amorphous Al₂O₃ surface bearing 7.2 OH groups per nm², reaction O-H* + MoCl5 → O-MoCl4* + HCl at a full inhibitor layer of ethanol (bound by EtOH + OH* → C2H5O* + H2O; 5.4 per nm²), less one molecule per cell,, 1.11 nm² cell, gas at 10 Pa; transition-state theory on HSE06-D3(BJ)//r²SCAN+rVV10 (remark: not checked against measurements; from a constrained structure, not a true saddle; one patch of a glass that a learned potential made; the slab has a lower form; with estimated vibrations); lg(r_net / s⁻¹) per site, competing pathways excluded, T = 250 °C -11.4; lg(r_net / s⁻¹) per site, competing pathways excluded, T = 400 °C -9.4; lg(r_net / s⁻¹) per site, competing pathways excluded, T = 550 °C -8.1
Ru (0001), bare, reaction Hf(NMe2)4 → C8H23HfN4* + H* (by C-H scission; Hf(NMe2)4 = tetrakis(dimethylamido)hafnium) at a full inhibitor layer of pyridine (bound by pyridine → pyridine*; 2.5 per nm²), less one molecule per cell,, 1.57 nm² cell, gas at 10 Pa; transition-state theory on optB88-vdW//r²SCAN+rVV10 (remark: not checked against measurements; assumes that the H is carried off; other bonds change too; the inhibitors move aside, over an unknown barrier; with estimated vibrations); lg(r_net / s⁻¹) per site, competing pathways excluded, T = 150 °C 4.1; lg(r_net / s⁻¹) per site, competing pathways excluded, T = 250 °C 3.4; lg(r_net / s⁻¹) per site, competing pathways excluded, T = 350 °C 1.9
amorphous SiO₂ surface bearing 4.1 OH groups per nm², reaction O-H* + Al(iBu)3 → O-Al(iBu)2* + isobutane (Al(iBu)3 = triisobutylaluminium), 1.45 nm² cell, gas at 10 Pa; transition-state theory on HSE06-D3(BJ)//r²SCAN+rVV10 (remark: r2SCAN+rVV10 missed its lab check on sticking probabilities; one patch of a glass that a learned potential made; the adsorbed and transition states count from slightly different forms of the surface; the reference surface relaxed to a lower form; the slab has a lower form); lg(r_net / s⁻¹) per site, competing pathways excluded, T = 150 °C 4.3; lg(r_net / s⁻¹) per site, competing pathways excluded, T = 250 °C 4.2; lg(r_net / s⁻¹) per site, competing pathways excluded, T = 350 °C 4.2; lg(r_net / s⁻¹) per site, competing pathways excluded, T = 450 °C 3.9
hydroxylated monoclinic ZrO2(-111), with 4.5 bridging OH per nm², reaction RuCpEt(CO)2 → Ru(C5H5)(CO)2* + Et* (RuCpEt(CO)2 = dicarbonyl(cyclopentadienyl)(ethyl)ruthenium), 1.33 nm² cell, gas at 10 Pa; transition-state theory on rev-vdW-DF2//r²SCAN+rVV10 (remark: this method missed its lab check on sticking probabilities; a higher saddle may lie on the way; a lower path may exist; the product can fall back, so it assumes a further step that takes 1 s; the saddle covers only part of the step; with estimated vibrations); lg(r_net / s⁻¹) per site, competing pathways excluded, T = 150 °C -20.3; lg(r_net / s⁻¹) per site, competing pathways excluded, T = 250 °C -19.2; lg(r_net / s⁻¹) per site, competing pathways excluded, T = 350 °C -18.4; lg(r_net / s⁻¹) per site, competing pathways excluded, T = 450 °C -17.8
W (110), bare, reaction Mo(NMe2)4 → C8H23MoN4* + H* (by C-H scission; Mo(NMe2)4 = tetrakis(dimethylamido)molybdenum) at a full inhibitor layer of bis(dimethylamino)dimethylsilane (bound by SiMe2(NMe2)2 → SiC4H12N* + C2H6N*; 1.3 per nm²), 1.48 nm² cell, gas at 10 Pa; transition-state theory on optB88-vdW//r²SCAN+rVV10 (remark: not checked against measurements; assumes that the H is carried off; with estimated vibrations); lg(r_net / s⁻¹) per site, competing pathways excluded, T = 150 °C -17.2; lg(r_net / s⁻¹) per site, competing pathways excluded, T = 250 °C -15.1; lg(r_net / s⁻¹) per site, competing pathways excluded, T = 350 °C -13.7
amorphous Si₃N₄ with 4.3×10¹⁴ cm⁻² NH₂ and 4.3×10¹⁴ cm⁻² NH, reaction C3H4F3S* → C3H3F3 + S* + H* at a full inhibitor layer of CF3C2H4SH (bound by CF3C2H4SH + NH2* → C3H4SF3* + NH3; 3.4 per nm²), 1.16 nm² cell; transition-state theory on optB88-vdW//r²SCAN+rVV10 (remark: r2SCAN+rVV10 missed its lab check on layers' densities and losses; its edge-sharing tetrahedra may be unusually reactive; one patch of a glass that a learned potential made; the loss may only thin the layer; the slab has a lower form); lg(r_net / s⁻¹) per site, competing pathways excluded, T = 150 °C -7.9; lg(r_net / s⁻¹) per site, competing pathways excluded, T = 250 °C -3.9; lg(r_net / s⁻¹) per site, competing pathways excluded, T = 350 °C -1.2; lg(r_net / s⁻¹) per site, competing pathways excluded, T = 450 °C 0.8
amorphous HfO₂ surface bearing 6.7 OH groups per nm², reaction O-H* + HfCp(NMe2)3 → O-Hf(C5H5)(NMe2)2* + HNMe2 (HfCp(NMe2)3 = (cyclopentadienyl)tris(dimethylamido)hafnium) at a full inhibitor layer of acetylacetone (enol) (bound by Hacac + OH* → C5H7O2* + H2O; 3.3 per nm²), less one molecule per cell,, 1.19 nm² cell, gas at 10 Pa; transition-state theory on ωB97M-V//r²SCAN+rVV10 (remark: not checked against measurements; a surface atom is drawn up, over an unknown barrier; an unconfirmed saddle; one patch of a glass that a learned potential made; with estimated vibrations); lg(r_net / s⁻¹) per site, competing pathways excluded, T = 150 °C -14.6; lg(r_net / s⁻¹) per site, competing pathways excluded, T = 250 °C -12.7; lg(r_net / s⁻¹) per site, competing pathways excluded, T = 350 °C -11.4
bare TiN(100), reaction [C6H4N3]* + Ru(tmm)(CO)3 → [C6H4N3]Ru(tmm)(CO)2* + CO (Ru(tmm)(CO)3 = tricarbonyl(trimethylenemethane)ruthenium) at a full inhibitor layer of benzotriazole (bound by benzotriazole → C6H4N3* + ½ H2; 5.0 per nm²), 1.78 nm² cell, gas at 10 Pa; transition-state theory on r²SCAN+rVV10 (remark: not checked against measurements; from a constrained structure, not a true saddle; other bonds change too; the final products' energy is unknown; with estimated vibrations); lg(r_net / s⁻¹) per site, competing pathways excluded, T = 150 °C -70.6; lg(r_net / s⁻¹) per site, competing pathways excluded, T = 250 °C -57.6; lg(r_net / s⁻¹) per site, competing pathways excluded, T = 350 °C -48.7
AlN(0001), with NH2 on three in four of the top Al atoms and NH3 on the rest, reaction N-H* + Ru(acac)2(CO)2 → N-Ru(acac)(CO)2* + Hacac (Ru(acac)2(CO)2 = bis(acetylacetonato)dicarbonylruthenium), 1.00 nm² cell, gas at 10 Pa; transition-state theory on ωB97M-V//r²SCAN+rVV10 (remark: r2SCAN+rVV10 missed its lab check on sticking probabilities; a higher saddle may lie on the way; crowded by its periodic images; no saddle was found; the polar slab has an unscreened field); lg(r_net / s⁻¹) per site, competing pathways excluded, T = 150 °C -8.9; lg(r_net / s⁻¹) per site, competing pathways excluded, T = 250 °C -6.8; lg(r_net / s⁻¹) per site, competing pathways excluded, T = 350 °C -5.6; lg(r_net / s⁻¹) per site, competing pathways excluded, T = 450 °C -4.9
Cu (111), bare, reaction Ru(EtCp)2 → C14H17Ru* + H* (by C-H scission; Ru(EtCp)2 = bis(ethylcyclopentadienyl)ruthenium) at a full inhibitor layer of iodoethane (bound by EtI → C2H5* + I*; 2.7 per nm²), less one molecule per cell,, 1.48 nm² cell, gas at 10 Pa; transition-state theory on rev-vdW-DF2//r²SCAN+rVV10 (remark: not checked against measurements; an unconfirmed saddle; assumes that the H is carried off; with estimated vibrations); lg(r_net / s⁻¹) per site, competing pathways excluded, T = 150 °C -1.3; lg(r_net / s⁻¹) per site, competing pathways excluded, T = 250 °C -1.2; lg(r_net / s⁻¹) per site, competing pathways excluded, T = 350 °C -1.0
Mo (110), bare, reaction [C4H9O3P]H* + MoOCl4 → [C4H9O3P]MoOCl3* + HCl at a full inhibitor layer of butylphosphonic acid (bound by BuPO3H2 → PC4H10O3* + ½ H2; 5.9 per nm²), less one molecule per cell,, 1.54 nm² cell, gas at 10 Pa; transition-state theory on r²SCAN+rVV10 (remark: not checked against measurements; each molecule is taken to wait as the bound ion; from a constrained structure, not a true saddle; its electronic state is in doubt; the adsorbed precursor is ionized, so this holds only at about one per cell; the final products' energy is unknown; the reference layer relaxed to a lower form; with estimated vibrations); lg(r_net / s⁻¹) per site, competing pathways excluded, T = 250 °C -19.9; lg(r_net / s⁻¹) per site, competing pathways excluded, T = 400 °C -12.7; lg(r_net / s⁻¹) per site, competing pathways excluded, T = 550 °C -8.2
wurtzite CoO(0001) with 5.7 bridging OH per nm² (a model of native cobalt oxide), reaction MoCl5 → MoCl5* (between the inhibitors) at a full inhibitor layer of aniline (bound by aniline + OH* → C6H6N* + H2O; 3.6 per nm²), 1.40 nm² cell, gas at 10 Pa; transition-state theory on HSE06-D3(BJ)//r²SCAN+rVV10 (remark: not checked against measurements; from a constrained structure, not a true saddle; its electronic state is in doubt; the adsorbed precursor is ionized, so this holds only at about one per cell; the product can fall back, so it assumes a further step that takes 1 s; the top may be a constrained point on the way into the layer; with estimated vibrations); lg(r_net / s⁻¹) per site, competing pathways excluded, T = 250 °C 4.1; lg(r_net / s⁻¹) per site, competing pathways excluded, T = 400 °C 4.1; lg(r_net / s⁻¹) per site, competing pathways excluded, T = 550 °C 3.1